With TASK, we obtain for an O vacancy with added N near the interface of amorphous SiO2 on amorphous InGaZnO4 (model 2) (6.6 Å into the amorphous InGaZnO4 from interface 1) (remark: one site in one model; the glass itself may hold the carrier; includes a wider rearrangement of the stack; an unsure charge correction; the same calculation in HSE06 missed its lab check) a (+4/-1) charge transition level above the VBM of amorphous InGaZnO4 of 0.70 eV.
With TASK, we obtain for V_O–S complex near the a-Al2O3/a-InGaZnO4 interface (at a depth of 0.2 Å in amorphous InGaZnO4 from interface 1) (remark: one site in one model; a metastable level in HSE06; the glass itself may hold the carrier; the same calculation in HSE06 missed its lab check) a (+3/+2) charge transition level above the VBM of amorphous InGaZnO4 of 0.31 eV, a (+2/+1) charge transition level above the VBM of amorphous InGaZnO4 of 1.89 eV and a (+1/0) charge transition level above the VBM of amorphous InGaZnO4 of 0.79 eV.